DFT results

* ZnIn₄P₄Se (R3m, No. 160): PET-OMat-S (machine-learned potential) lowest zone-center optical phonon frequency (negative if imaginary) 35.85 cm⁻¹
* ZnPb₃S₃Se (R3m, No. 160), on the lattice of SnPb3S3Se: r2SCAN lowest zone-center optical phonon frequency (negative if imaginary) -42.25 cm⁻¹
* MgTiZn (P4/nmm), on the lattice of MgHfZn: HSE06 lowest zone-center optical phonon frequency (negative if imaginary) 91.70 cm⁻¹
* ordered In₀.₂₅Ga₀.₇₅P₀.₇₅As₀.₂₅ (Amm2, No. 38), -1% uniaxial strain along [001]: MACE-MPA-0+D3(BJ) (machine-learned potential) lowest zone-center optical phonon frequency (negative if imaginary) 63.43 cm⁻¹
* TiPtHg (P4/nmm, No. 129), +2.4% shear strain between [100] and [001]: PBEsol lowest zone-center optical phonon frequency (negative if imaginary) 47.64 cm⁻¹
* MgZn₅S₂Te₄ (P3m1, No. 156): r2SCAN lowest zone-center optical phonon frequency (negative if imaginary) 25.17 cm⁻¹
* lithium hexahydridoplatinate(IV) (Fm3̄m, No. 225), +3.6% biaxial strain in the (001) plane: r2SCAN lowest zone-center optical phonon frequency (negative if imaginary) -138.9 cm⁻¹, mean high-frequency relative permittivity 3.721, polarization-averaged long-wavelength refractive index 1.929, birefringence (n_e − n_o) -0.002
* Ca₂FeO₃ (P3̄m1, No. 164): r2SCAN lowest zone-center optical phonon frequency (negative if imaginary) 136.9 cm⁻¹
* SnPt₂S₄Se₂ (P3m1, No. 156), -3% uniaxial strain along [1-100]: rVV10 lowest zone-center optical phonon frequency (negative if imaginary) 23.19 cm⁻¹
* ZrNbGaC (P6̄m2, No. 187): PET-MAD-S 1.6 (machine-learned potential) lowest zone-center optical phonon frequency (negative if imaginary) 75.14 cm⁻¹
* Zn2SnSiN4 (I-4), +1% biaxial strain in the (001) plane: PBEsol lowest zone-center optical phonon frequency (negative if imaginary) 157.1 cm⁻¹, mean high-frequency relative permittivity 6.349, polarization-averaged long-wavelength refractive index 2.520
* Ti₂MoC (C2/m, No. 12), on the lattice of Ti2NbC: r2SCAN lowest zone-center optical phonon frequency (negative if imaginary) 91.58 cm⁻¹